DFT results

[r²SCAN] Rb3CuMnO4 [No. 63]: net magnetic moment = 0.56 μB per atom
[GGA-PBE] Li2MnFeO4 [I-4m2], +2% uniaxial strain along [110], other dimensions held: net magnetic moment = 1.02 μB per atom
[vdW-DF] PdCuTi4 [No. 123]: net magnetic moment = 0.30 μB per atom
[PW91] BaSrRu2O6 [Imm2]: net magnetic moment = 0.36 μB per atom
[GGA-PBEsol] H4MnO2Br2 [No. 12], uniaxial [010] strain of +3% (remark: not the ground state): net magnetic moment = 0.56 μB per atom
[r²SCAN] CuMn5O8 [No. 119]: net magnetic moment = 1.43 μB per atom
[GGA-PBE] Co3Te4 [No. 227] (remark: doubtful): net magnetic moment = 0.06 μB per atom
[GGA-PBEsol] ScBiFe2O6 [No. 146], +4.5% (0001) biaxial strain, out-of-plane dimension fixed (remark: doubtful: the run may have ended in a false, metastable or unconverged electronic or spin state): net magnetic moment = 0.98 μB per atom
[PBE+U] Tl2PdFeF7 [No. 74]: net magnetic moment = 0.27 μB per atom
[GGA-PBE] Fe2Co3Ga [No. 123], (100) biaxial strain, ε = +3%: net magnetic moment = 1.60 μB per atom
[GGA-PBE] Mn2IrPd [No. 123], using the Mn2CoPd cell parameters: net magnetic moment = 2.07 μB per atom
[r²SCAN] Pb2HfRuO6 [No. 225]: net magnetic moment = 0.20 μB per atom
[GGA-PBE] V3IrPd2 [No. 51]: net magnetic moment = 0.02 μB per atom
[GGA-PBE] PrTiO2S [No. 123] (remark: not the ground state): net magnetic moment = 0.49 μB per atom
[r²SCAN] RuFe2Ni [No. 123], uniaxial [001] strain of +3%: net magnetic moment = 1.96 μB per atom
[GGA-PBEsol] SrCaTiMnO6 [No. 47], (001) biaxial strain, ε = +0.75%: net magnetic moment = 0.30 μB per atom